DFT results

* Co3S4 (space group I41/amd, tetragonal), neutral point defect S(i), 28-site supercell, μ_Co at the Co-rich limit: PET-OMat-S (machine-learned potential) formation energy 3.39 eV
* InScO3 (space group R-3, rhombohedral): DFT (PBEsol) (remark: without LO-TO splitting) highest phonon wavenumber at q = 0 (without LO–TO splitting) 617 cm⁻¹
* BiSb5Se3Te6 (space group P1, triclinic), point defect Cd(Sb) (site 5 of 5), on 1 of 10 sublattice sites: DFT-LDA theoretical ε(lowest unoccupied) − ε(highest occupied) 0.000 eV
* In3Ni2, thin film exposing the (0001) face, ≈10-Å-thick layer: vdW-DF theoretical energy band gap 0.00 eV
* Al2PAs (space group P-4m2, tetragonal): HSE06 hybrid DFT theoretical energy band gap 1.95 eV
* GaAlSc2O6 (space group R3, rhombohedral): DFT (PBE) (remark: doubtful: it includes the strain energy of another functional's geometry) enthalpy of mixing ΔH_mix from the R32 end members ScAlO3 and ScGaO3 -3.312 meV atom⁻¹
* Cr2MoGe6 (space group C222, orthorhombic), neutral point defect V(Ge) (next to 2 Cr, 5 Ge and 3 Mo), periodic cell with 36 atoms: DFT (PBE) (remark: doubtful: the moment doesn't fit the electron count, so bands are partly filled on this k-mesh) total spin magnetic moment of the cell 3.852 μB, largest on-site spin moment 0.940 μB
* Pd(111) slab, 13.4-Å-thick slab: WC (remark: doubtful: it includes the strain energy of another functional's geometry) surface energy γ 1.64 J/m^2 [measured: Pd (fcc, Fm-3m): mean surface energy = 2.1 J/m²]
* Al3Ga2Sb5 (space group Cm, monoclinic), neutral point defect V(Sb) (site 2 of 5), periodic cell with 30 atoms: revTPSS theoretical ε(lowest unoccupied) − ε(highest occupied) 0.000 eV
* KRb3H2F2 (space group I4/mmm, tetragonal), neutral point defect V(F), periodic cell with 32 atoms: r2SCAN meta-GGA average outward displacement of the defect's nearest neighbors 0.130 angstrom, largest host-atom relaxation distance 0.204 angstrom
* BaSrZrTiO6 (space group Pmm2): MACE-MPA-0 (machine-learned potential) (remark: doubtful: the cell and its end members may not have kept one structure) enthalpy of mixing ΔH_mix from the P4mm end members Ba2ZrTiO6 and Sr2ZrTiO6 3.953 meV atom⁻¹
* Al2YN3(110) slab (space group Cmc21, orthorhombic), 5.0-Å-thick slab: HSE06@PBE E_vac − E_VBM 4.22 eV
* CoRh(10-10) slab (space group R-3m, rhombohedral), 6.1-Å-thick slab: DFT (PBE) work function Φ 4.62 eV
* W2SeTe3 (space group Pm, monoclinic), isolated sheet, 1L nanosheet: optB88-vdW (remark: doubtful) E_vac − E_VBM 4.60 eV
* IrRu(11-20) slab (space group P-6m2, hexagonal), 9.5-Å-thick slab: DFT (PBEsol) work function Φ 4.84 eV
* Al2Ti(010) slab (space group Cmmm, orthorhombic), 18.1-Å-thick slab: r2SCAN meta-GGA (remark: doubtful: it includes the strain energy of another functional's geometry) surface energy γ 1.70 J/m^2
* α′-InAg3(111) slab (space group Pm-3m, cubic), 4.8-Å-thick slab: DFT (PBEsol) work function Φ 4.38 eV
* NaBiSe2 (space group R3m), (11-20) surface, 4.9 Å film: DFT (PBEsol) E_vac − E_VBM 5.40 eV
* ZnHgCdS3 (space group P3m1, trigonal), point defect In(Zn), (0001) biaxial strain ε∥ = +2% (ordered-cell indexing), 1 of 4 sublattice sites: DFT (PBE) ΔE_sub 0.61 eV
* Fe3Co(110) slab (space group P4/mmm, tetragonal), 7.9-Å-thick slab: MACE-MPA-0 (machine-learned potential) surface energy γ 2.48 J/m^2
* NbTaN2 (space group P-6m2, hexagonal): r2SCAN meta-GGA density of states within about 0.4 eV of the Fermi energy 0.067 states/eV per atom
* SnCu3, thin film exposing the (0001) face, approximately 9 Å thick, with Au on the outermost Sn sites: r2SCAN+D3(BJ) work function Φ 4.76 eV
* AlIn3NP3 (space group Amm2, orthorhombic), neutral point defect V(In) (next to 1 N), periodic cell with 32 atoms: DFT (PBE) (remark: doubtful: the result may have an error that comes from the set-up or the analysis) average outward displacement of the defect's nearest neighbors 0.437 angstrom
* zinc-blende BiIn: DFT (PBE) unit-cell edge length a 6.858 angstrom, ρ 6.669 g cm⁻³, average nearest-neighbour interatomic distance 2.970 angstrom, separation of the closest pair of atoms 2.970 angstrom
* In4AsP3 (space group P-43m, cubic), point defect Sn(P), on 1 of 12 sublattice sites: DFT (PBE) unit-cell edge length a 6.058 angstrom, mean dopant–neighbour distance over the 4 closest atoms 2.773 angstrom, change in average atomic volume 2.211 %
* BaSrZr2O6 (space group P4/mmm): SevenNet-0 (machine-learned potential) formation energy -3.24 eV atom⁻¹
* TlMg2Ba(110) slab (space group Fm-3m, cubic), 10.8-Å-thick slab: PBE+D3(BJ) work function Φ 2.35 eV
* Cd2MgSe3 (space group P21, monoclinic), point defect In(Mg), on 1 of 4 sublattice sites: DFT (PBEsol) ΔE_sub 2.17 eV
* Cr3InO4Cl4, isolated sheet: r2SCAN meta-GGA (remark: doubtful) E_vac − E_VBM 6.36 eV
* W2S3Se (space group Cm, monoclinic), isolated sheet, number of layers: 2: r2SCAN+rVV10 (remark: doubtful: it includes the strain energy of another functional's geometry) cleaving energy 0.36 J/m^2
* FeMnB2, thin film exposing the (100) face, with a thickness of about 7 Å, orientation given in the ordered crystal's own axes: r2SCAN meta-GGA (remark: doubtful) work function Φ 4.70 eV
* Cd3MgO4 (space group Pm-3m, cubic): MACE-MPA-0 (machine-learned potential) (remark: doubtful: the cell and its end members may not have kept one structure) enthalpy of mixing ΔH_mix from the Fm-3m end members MgO and CdO 85.46 meV atom⁻¹